First-principles data

Task: estimate the r2SCAN result for tetragonal intermetallic TaZn$_{2}$In (space group P4/mmm, #123).
Answer: interband ε2 (0.5 eV) 14, interband ε2 (0.75 eV) 12, interband ε2 (1 eV) 10, interband ε2 (1.25 eV) 10, interband ε2 (1.5 eV) 13 and interband ε2 (2 eV) 17